Q: What does GGA-PBEsol give for MgZnO2 [Pna2_1]?
A: The energy relative to the Pm order is -1.076 meV/atom.

Task: estimate the HSE06 result for PdPtNi2Si4 [P1] (P1-ordered, unlike-pair fraction 67%) (remark: doubtful: it includes the strain energy of another functional's geometry).
Answer: energy relative to the Pm order -2.542 meV/atom

Q: What does GGA-PBEsol give for Rb2K2Ag2AsP [P1] (P1-ordered, unlike-pair fraction 67%)?
A: The energy relative to the Pm order is 0.141 meV/atom.

Q: What does HSE06 give for Ti3MoCo2Si2Ge [Ima2] (remark: doubtful: it includes the strain energy of another functional's geometry)?
A: The energy relative to the Pm order is 1.934 meV/atom.

Task: estimate the HSE06 result for PdPt3Si4 [Cm] (remark: doubtful: it includes the strain energy of another functional's geometry).
Answer: energy relative to the Pm order 0.944 meV/atom

Task: estimate the LDA result for Ga4TeSe3 [Cm] (remark: doubtful: it includes the strain energy of another functional's geometry).
Answer: energy relative to the Pm order -1.834 meV/atom

Q: What does HSE06 give for Hf3TiRh4Si4 [Cc] (remark: doubtful: it includes the strain energy of another functional's geometry)?
A: The energy relative to the Pm order is 1.686 meV/atom.

Q: What does r²SCAN give for SrCa3SiGe [Pmc2_1]?
A: The energy relative to the Pm order is 0.475 meV/atom.

Q: What does SCAN give for K2MgZrSe3S [P1] (remark: doubtful: it includes the strain energy of another functional's geometry)?
A: The energy relative to the Pm order is 4.506 meV/atom.

Q: What does HSE06 give for Ba2SrCaSe3S [C2/m] (C2/m-ordered, unlike-pair fraction 50%)?
A: The energy relative to the Pm order is 8.799 meV/atom.

Task: estimate the HSE06 result for Li2C2N2SeS [P1] (P1 order with 67% unlike pairs).
Answer: energy relative to the Pm order -0.366 meV/atom

Q: What does HSE12 give for Hg4Se3S [Cm] (remark: doubtful: it includes the strain energy of another functional's geometry)?
A: The energy relative to the Pm order is 0.073 meV/atom.

Q: What does rev-vdW-DF2 give for Bi4SeSTe4 [C2/m] (C2/m-ordered, unlike-pair fraction 67%)?
A: The energy relative to the Pm order is 0.075 meV/atom.

Q: What does GGA-PBEsol give for MnFe5CoGe [P2/m] (P2/m-ordered, unlike-pair fraction 32%)?
A: The energy relative to the Pm order is -6.513 meV/atom, the Poisson's ratio (Hill average) is 0.313, the longitudinal speed of sound in a polycrystal is 6.040 km/s, the transverse speed of sound in a polycrystal is 3.150 km/s and the elastic Debye temperature is 468.4 K.

Task: estimate the MACE-MPA-0 (machine-learned potential) result for Mo2Se3Te [Cm] (remark: doubtful: it includes the strain energy of another functional's geometry).
Answer: energy relative to the Pm order 6.234 meV/atom

Q: What does r²SCAN+SOC give for VMo3B4 [Cmc21] (Cmc21 order with 50% unlike pairs) (remark: doubtful: it includes the strain energy of another functional's geometry)?
A: The energy relative to the Pm order is 3.992 meV/atom.

Task: estimate the r²SCAN+rVV10 result for La2Fe2SiGe3 [Cm] (remark: doubtful: it includes the strain energy of another functional's geometry).
Answer: energy relative to the Pm order 32.22 meV/atom

Q: What does rev-vdW-DF2 give for Mo2SSe3 [P-1]?
A: The energy relative to the Pm order is 0.817 meV/atom.

Task: estimate the rev-vdW-DF2 result for In3GaTeSe2S [P1].
Answer: energy relative to the Pm order 9.299 meV/atom

Task: estimate the HSE12s result for Na2MgZrSeS3 [P1] (remark: doubtful: it includes the strain energy of another functional's geometry).
Answer: energy relative to the Pm order -4.902 meV/atom

Task: estimate the GGA-PBEsol result for Zn2SSe [Cmc2_1].
Answer: energy relative to the Pm order 2.105 meV/atom

Task: estimate the PBEsol+D3(BJ) result for InAl2GaP3Sb [Ima2] (remark: doubtful: it includes the strain energy of another functional's geometry).
Answer: energy relative to the Pm order -4.554 meV/atom

Q: What does HSE12s give for In4N3P [Cm] (remark: doubtful: it includes the strain energy of another functional's geometry)?
A: The energy relative to the Pm order is -4.162 meV/atom.

Task: estimate the PBE0 result for PbCd3S4 [Cc] (remark: doubtful: it includes the strain energy of another functional's geometry).
Answer: energy relative to the Pm order -4.762 meV/atom